crystal	symmetry	theory	result
Hf1 Ir1 Ni1	P63/mmc, hexagonal	r²SCAN	average QTAIM charge of Hf 1.77 e; average QTAIM charge of Ni -0.53 e; average QTAIM charge of Ir -1.24 e
Co1 Np2 Rb1 S4	Cmcm, orthorhombic	r²SCAN	principal EFG component Vzz at the Rb site -2.02 ×10²¹ V/m²; (Vxx − Vyy)/Vzz at the Rb site 0.38; Rb quadrupolar coupling constant CQ (absolute value) 6.52 MHz; highest nuclear quadrupole resonance frequency of rubidium 3.34 MHz; principal EFG component Vzz at the Co site 1.49 ×10²¹ V/m²; (Vxx − Vyy)/Vzz at the Co site 0.78
ordered Mg2.5Zn0.5Ag2	P4/mmm, tetragonal	r²SCAN	per-atom electron population of the occupied Ag(4d) states 9.9; barycentre of the filled part of the Ag 4d band referenced to the Fermi energy -5.41 eV; per-atom electron population of the occupied Zn(3d) states 10; barycentre of the filled part of the Zn 3d band referenced to the Fermi energy -7.71 eV
Ba2 O3 Sr1	Immm, orthorhombic	r²SCAN	Pugh ratio (K/G) 1.89; longitudinal wave velocity 4.88 km/s; shear wave velocity 2.72 km/s; Debye velocity 3.02 km/s; Debye temperature θD 332 K; minimum lattice thermal conductivity κ_min 0.78 W/(m K)
La4 Sb2 Te1	I-42d, tetragonal	r2SCAN+rVV10	ε1 at 633 nm 0.49; ε″(633 nm) 4.6
Ag1 Cu1 Ga1 Sc1	F-43m, cubic	r²SCAN	3d-projected local density of states at the Fermi level per eV per scandium atom 0.73; 3d-projected local density of states at the Fermi level per eV per copper atom 0.089; 4d-projected local density of states at the Fermi level per eV per silver atom 0.054; 4s-projected local density of states at the Fermi level per eV per gallium atom 0.021; 4p-projected local density of states at the Fermi level per eV per gallium atom 0.28
Al6 Pt1 Y2	P-3m1, trigonal	r²SCAN	per-atom electron population of the occupied Y(4d) states 2.3; barycentre of the filled part of the Y 4d band referenced to the Fermi energy -2.13 eV; per-atom electron population of the occupied Pt(5d) states 9.0; barycentre of the filled part of the Pt 5d band referenced to the Fermi energy -4.13 eV; per-atom electron population of the occupied Al(3p) states 2.2; barycentre of the filled part of the Al 3p band referenced to the Fermi energy -3.33 eV
Ba1 Mn2 P2	I4/mmm, tetragonal	r²SCAN	average QTAIM charge of Ba 1.38 e; average QTAIM charge of Mn 0.82 e; average QTAIM charge of P -1.51 e
CrPdAu6	P4/mmm	HSE	calculated band-gap energy 0.00 eV
C10H20N4O3	P-1, triclinic	r2SCAN + spin-orbit coupling	spin splitting ΔEVB 0.00 meV; spin-splitting parameter α of the valence band 0.00 eV Å; spin-orbit-induced spin splitting in the conduction band 0.00 meV; k-linear conduction-band spin-splitting coefficient 0.00 eV Å
Al1 Ba2 S5 Y1	Cmc21, orthorhombic	r²SCAN	r²SCAN energy gap without spin-orbit interaction 2.47 eV
Ag5 Cu2 Zn4	C2/m, monoclinic	r²SCAN	average QTAIM charge of Cu -0.04 e; average QTAIM charge of Ag -0.12 e; average QTAIM charge of Zn 0.16 e
Bi6 Fe1 Nb3 O18	P1, triclinic	r2SCAN+U	effective electron mass in the b direction 1.9 m₀; electron effective mass along the a axis 39 m₀
Y3BBi	Pm-3m	r2SCAN+rVV10	C_abs/V of a small sphere in water (400–700 nm) 14 μm²/μm³; C_abs/V of a small sphere in water (700–1350 nm) 5.8 μm²/μm³
C6H5AgN2O2S	P212121, orthorhombic	r2SCAN+rVV10	average Bader volume of Ag 20.0 Å^3; average Bader volume of C 8.2 Å^3; average Bader volume of O 15.5 Å^3; average Bader volume of N 14.1 Å^3; average Bader volume of H 5.5 Å^3; average Bader volume of S 19.6 Å^3
Mn17 Zr2	Cm, monoclinic	r²SCAN	average Bader volume of Zr 16.8 Å^3; average Bader volume of Mn 15.2 Å^3